{"compound": "monoclinic ordered Al0.8Ga0.2P0.8Sb0.2", "space_group": "Cm, #8", "method": "PBE0@PBE", "calculated band-gap energy [eV]": 2.03}
{"compound": "tetragonal Zr2Si", "space_group": "I4/mcm, #140", "system": "Ga(Si), 1 in 8", "method": "PBE", "N(E) within ~0.4 eV of EF [states/eV per atom]": 0.613}